DFT results

Al3NPAs in P3m1 was studied in r2SCAN meta-GGA, where its elastic constant C44 equals 45.12 GPa, its Poisson's ratio from the Hill-averaged bulk and shear moduli equals 0.302, its empirical Vickers hardness estimate equals 6.841 GPa, its polycrystalline P-wave velocity equals 7.113 km/s, its vt (polycrystal) equals 3.788 km/s and its elastic Debye temperature θD equals 484.4 K.
AlBN2 in P3m1, trigonal was studied in GW (G₀W₀@PBEsol), where its computed band gap equals 5.61 eV.
A sheet of BiOI (+1% uniaxial strain along a shortest lattice vector) was studied in DFT-LDA, where its total energy per atom referenced to zero strain equals 0.656 meV/atom and its in-plane uniaxial stress (+ tensile, − compressive) equals 0.811 N/m.
Y2MgSe4 in P3m1 (at 1.5 GPa) was studied in DFT (PBE), where its computed band gap equals 0.29 eV.
Within HSE06 hybrid DFT, a sheet of CdPbO2 is found to have a computed Eg^dir of 3.815 eV.
Li2O6SbTa in R-3, rhombohedral was studied in vdW-DF-C09, where its cell volume per atom equals 10.7 Å³ per atom.
Within DFT (PBE), AsK4PZn in R3m, rhombohedral is found to have a bulk elastic modulus of 16 GPa.
Within optB88-vdW, InGa2AlSe6 in R3 (-1% uniaxial strain along [0001]) is found to have a total energy per atom referenced to zero strain of 0.592 meV/atom and a longitudinal stress in uniaxial tension (+) or compression (−) of -0.833 GPa.
Within PBE0@PBE, BiLiO2 in P4mm, tetragonal (+4.5% (100) biaxial strain, out-of-plane dimension fixed) (remark: doubtful: the step to a band edge, which was taken from another method's bands, may not hold here) is found to have a computed band gap of 3.00 eV.
Within DFT (PBEsol), B2 ScAg in Pm-3m is found to have a near-Fermi-level density of states (DOS, window half-width ≈ 0.2 eV) of 0.826 states/eV per atom, a modulus of rigidity (Hill average) of 34.57 GPa, a Young's modulus E in the Hill approximation of 92.16 GPa, an elastic constant C11 of 119.3 GPa, an elastic constant C12 of 78.33 GPa and an elastic constant C44 of 49.06 GPa.
Within DFT (PBEsol), AsBr2KSn2 in P-6m2, hexagonal is found to have a ΔEf of -0.78 eV atom⁻¹.
Within rVV10, FeTe4Ti in P2/m, monoclinic (-2% (100) biaxial strain) is found to have a distance from Fe to its farthest first-shell neighbor of 2.700 angstrom and a strain perpendicular to the (100) plane of 2.593 %.
Within DFT (PBE), GdTl3 in Pm-3m is found to have a ΔEf of -0.25 eV atom⁻¹. Experimentally, it has a formation enthalpy of -35.22 kcal/mol, or -0.3818 eV/atom (AuCu3 type, 298 K, DTA).
CoMnPd2 in Pmmm, orthorhombic was studied in PET-OMat-S (machine-learned potential), where its cell volume per atom equals 14.1 Å³ per atom.
ordered Ge0.9Sn0.1 in R3m, rhombohedral was studied in revTPSS (remark: doubtful), where its near-Fermi-level density of states (DOS, window half-width ≈ 0.2 eV) equals 0.041 states/eV per atom.
Within DFT (PBE), a 2D sheet of moly disulfide is found to have an ionization potential (IP) of 5.95 eV.
Within TPSS, a sheet of Sb6STe8 (+0.8% biaxial strain in its plane) is found to have a conduction band minimum below the vacuum level of 4.40 eV.
Within DFT (PBEsol), Ba3HfO9Sn2 in P4/mmm, tetragonal (uniaxial strain ∥ [110]: -0.5%) is found to have a cell parameter a of 4.131 angstrom, a cell parameter along the c axis of 12.37 angstrom, a crystal density of 7.647 g cm⁻³, an average distance from each atom to its closest neighbor of 2.231 angstrom, a minimum distance from O to its nearest neighbors of 2.058 angstrom and a distance from O to its farthest first-shell neighbor of 2.066 angstrom.
Within rev-vdW-DF2, Ga3GeTe7Y in P3m1, trigonal is found to have a near-Fermi-level density of states (DOS, window half-width ≈ 0.4 eV) of 0.379 states/eV per atom.
Within DFT (PBEsol), CoIn3 in P42/mnm, tetragonal is found to have a near-Fermi-level density of states (DOS, window half-width ≈ 0.4 eV) of 0.430 states/eV per atom.
Within DFT (PBE), N2WZr in P-6m2, hexagonal (uniaxial strain ∥ [0001]: +1%) is found to have an average transverse strain of -0.225 %.
Hf2S4Se2Zr in P3m1, trigonal (+1% (0001) biaxial strain) was studied in r2SCAN+rVV10, where its electron effective mass m* equals 0.61 m0.
AuInTe2 in R-3m, rhombohedral was studied in r2SCAN+SOC, where its near-Fermi-level density of states (DOS, window half-width ≈ 0.2 eV) equals 0.521 states/eV per atom and its mean magnitude of the group velocity on the Fermi surface equals 7.132 10⁵ m/s.
Within Tersoff (force field), Ge5Si3 in R3m (+2.25% uniaxial strain along [0001], other dimensions held) is found to have a total energy per atom referenced to zero strain of 5.712 meV/atom and a longitudinal stress in uniaxial tension (+) or compression (−) of 3.726 GPa.